Mo(110) with O occupying threefold hollows at half-monolayer coverage, (2×1), band of the antisymmetric Mo-O stretch of O bonded to three Mo and Si (the lower in wavenumber of 2 such; one mode per cell) at the reacting site after the step SiMe3(NMe2) → SiMe3* + NMe2*, 1.1 nm² cell; DFT (PBEsol) (remark: the product may have lower forms); bond length averaged over the stretching bonds: 2.233 angstrom
α-cristobalite SiO2(101) with 4.9 single silanols per nm², band of the Si-O stretch of OH bonded to Si (mixed with the motion of the slab's own bonds; bend of OH bonded to Si; the higher in wavenumber of 2 such; 7 modes per cell) at the reacting site before the step Zr-O-H* + HfCl4 → Zr-O-HfCl3* + HCl (earlier: ZrCl4 binds at O-H and loses Cl as HCl, then H2O replaces the grafted group's Cl with OH, releasing HCl (three times)), 1.6 nm² cell; DFT (PBEsol); bond length averaged over the stretching bonds: 1.628 angstrom
bare Ru(0001), band of the antisymmetric Ru-C stretch of CH bonded to two C and two Ru (mixed with the antisymmetric Ru-C stretch of CH bonded to two C and Ru; one mode per cell) at the reacting site after the step RuCp2 → C10H9Ru* + H* (RuCp2 dissociates at a C-H bond of a ring), 1.0 nm² cell; rev-vdW-DF2 (remark: the product may have lower forms); bond length averaged over the stretching bonds: 2.189 angstrom
Si₀.₇₅Ge₀.₂₅(001)-2×1 (clean), band of the Si-Si stretch of SiH bonded to two Cl and Si (mixed with the symmetric Si-Cl stretch of Cl bonded to Si; motion of the slab's own bonds; one mode per cell) at the reacting site after the step SiH2Cl2(g) → SiHCl2* + H* (at the two atoms of one dimer (bare Si and bare Si)), 2.4 nm² cell; r²SCAN+rVV10 (remark: the product may have lower forms); bond length averaged over the stretching bonds: 2.319 angstrom; axial component of the bond's Cartesian interatomic force constant: 9.9 eV/Å²; band composition (share of the assigned motion): 33 %